Br on the Te site in SiAsTe₃ (space group R3̄) (growth conditions giving the lowest defect formation energy) was studied in r²SCAN+rVV10 with HSE06 band edges (remark: further charges may be stable), where its formation energy with Fermi level at valence band top (charge +1) equals 0.28 eV, its formation energy with Fermi level at valence band top (charge -1) equals 1.70 eV and its formation energy with Fermi level at valence band top (charge -3) equals 2.38 eV.